{"formula": "(0 0 1)-oriented tetragonal NiK2F4 surface", "sg": "I4/mmm", "case": "d_slab = 19.4 Å", "xc": "DFT (PBEsol)", "remark": "not the ground state", "max. atomic spin moment ms [μB]": 1.652}
{"formula": "VGaO3", "sg": "Cmcm", "case": "(010) surface, 18.1 Å film", "xc": "r2SCAN meta-GGA", "remark": "not the ground state", "max. atomic spin moment ms [μB]": 1.723}
{"formula": "HfVO4", "sg": "C2/m", "xc": "r2SCAN+D3(BJ)", "max. atomic spin moment ms [μB]": 0.796}
{"formula": "monoclinic SnVS4", "sg": "P2/c", "case": "free-standing 2D crystal, 1 monolayer", "xc": "rVV10", "max. atomic spin moment ms [μB]": 0.936}
{"formula": "M-type GdTaO4", "sg": "C2/c", "xc": "HSE12", "max. atomic spin moment ms [μB]": 6.945}
{"formula": "tetragonal NiRb2Cl5", "sg": "I4mm", "xc": "HSE06 hybrid DFT", "max. atomic spin moment ms [μB]": 0.825}
{"formula": "(0 0 1)-oriented monoclinic CuBa2P2O8 surface", "sg": "C2/m", "case": "d_slab = 19.8 Å", "xc": "vdW-DF-cx", "remark": "not the ground state", "max. atomic spin moment ms [μB]": 0.129}
{"formula": "orthorhombic Ga2GeO5", "sg": "Pnnm", "case": "vanadium incorporated on the germanium sublattice, site fraction 1/4", "xc": "r2SCAN+rVV10", "remark": "doubtful: differences from other cells or methods may come from unequal k-meshes, smearings or other settings", "max. atomic spin moment ms [μB]": 0.784}